First-principles data

- Ba2O9SrTi3 in P4/mmm, No. 123, uniaxially strained by -1% along [001]: PBE lattice parameter a 4.003 Å, unit-cell parameter c 11.86 Å, ρ_calc 5.681 g/cm³, mean nearest-neighbour distance 2.147 Å, minimum first-shell coordination distance d_min of O 1.929 Å, longest O bond length in the first coordination shell 2.003 Å
- WVSeTe3 in P3m1: PBE total magnetic moment per atom 0.1 Bohr magnetons per atom